Calculated properties

Within HSE06, Ga2AlN3 in Imm2, no. 44 is found to have a formation energy of -0.9 eV per atom.
Within r2SCAN+rVV10, Be2SiC2 in Ibca is found to have a net magnetic moment μ of 0.0 μ_B/atom.
Be3CoS4 in P-43m (temperature: 300, mass of: Co, mass: 65.4) was studied in Boltzmann equation in r2SCAN, with Co's mass set to 65.4, where its mean fractional linewidth ⟨Γ/ω⟩ at room temperature from the phonon BTE (r2SCAN, one element assigned a different mass) equals 0.39 %, its coherence fraction κC/(κP + κC) at room temperature from r2SCAN BTE calculations with one element's mass modified equals 0.47 %, its four-phonon contribution to the total scattering rate of heat-carrying phonons at room temperature with one element's mass modified (BTE, r2SCAN) equals 5.3 % and its phonon MFP at 50% κL accumulation at room temperature from the r2SCAN BTE with the atomic mass of one element modified equals 193.5 nm.
Within r2SCAN+U, AlW(BO3)2 in R-3, no. 148 is found to have a max. atomic moment of 1.61 μ_B, a μ_0M_s of 0.00 T and a ferromagnetic stabilization energy relative to the lowest competing magnetic order of -10 meV per magnetic atom.
Within r2SCAN, Zn2SiO4-II is found to have an energy above the lowest-energy combination of other phases of 16 meV per atom.
Within PBE0, of the electrons alone, at long wavelengths, RbScTi2O6 in R-3, no. 148 is found to have a refractive index anisotropy (Δn) of 0.432 and an index of refraction of 1.806.
The (103) facet of Zr6ReOs2 in I4/mcm, no. 140 was studied in r2SCAN, where its WF equals 3.9 eV.
GdNb3O6 in P6_322, no. 182 was studied in r2SCAN (remark: the magnetic order is undecided), where its net magnetic moment μ equals 0.7 μ_B/atom.
Within r2SCAN, Ce2CdN2Se2 in P4_2/nmc, no. 137 is found to have a formation energy of -1.6 eV per atom.
Within r2SCAN, Cu2CdGeSe3S in Cm, no. 8 is found to have an a-axis lattice thermal conductivity at room temperature (r2SCAN, phonon BTE) of 4.37 W m-1 K-1, a phonon thermal conductivity along b at room temperature from r²SCAN Boltzmann transport calculations of 3.92 W m-1 K-1, a lattice thermal conductivity along the c axis at room temperature (BTE, r2SCAN) of 4.08 W m-1 K-1, a phonon MFP at 50% of cumulative κL at room temperature from the Boltzmann transport equation with r2SCAN of 165.8 nm, a direction-averaged phonon thermal conductivity of the isotopically pure crystal at room temperature from the Boltzmann transport equation with r2SCAN of 4.01 W m-1 K-1 and a Γ_4ph/Γ_total of heat-carrying phonons at room temperature (r2SCAN, BTE) of 15.2 %.
InGa12AlN14 in P3, no. 143 was studied in r2SCAN, where its atomic volume equals 12 Å³/atom.
ScW2B6 in R-3m, no. 166 was studied in r2SCAN, with independent particles, where its k_film(193 nm) equals 1.81, its 193 nm refractive index (RI) of the film equals 2.26 and its thickness giving an optical density (OD) of 3 at a wavelength of 193 nm equals 58 nm.
NaNiGa2 in Cmcm was studied in r2SCAN+rVV10, where its net magnetic moment μ equals 0.0 μ_B/atom.
Ca2Se7O16 in P1, no. 1 was studied in r2SCAN, where its compression modulus equals 18 GPa.
Within r2SCAN, Li3MgSbO5 in P-1, no. 2 is found to have a formation energy of -2.2 eV per atom.
Within r2SCAN, CaDy3Ni6P6O2 in P4mm, no. 99 is found to have a compression modulus of 123 GPa.